{"compound": "(001)-oriented orthorhombic CdAg2 surface", "space_group": "No. 71", "system": "thickness t = 18.0 Å", "method": "SevenNet-l3i5 (machine-learned potential)", "specific surface energy [J/m^2]": 0.82}
{"compound": "(010)-oriented orthorhombic ordered Sn0.5Si0.5O2 surface", "space_group": "No. 65", "system": "thickness t = 16.1 Å", "method": "PBE", "remark": "doubtful: it includes the strain energy of another functional's geometry", "specific surface energy [J/m^2]": 1.10}